First-principles data

BaPdAs (P-6m2) / GGA-PBEsol (remark: without dispersion, so weakly bound layers or chains may lie too far apart) / lattice constant a 4.311 Å / lattice constant c 4.710 Å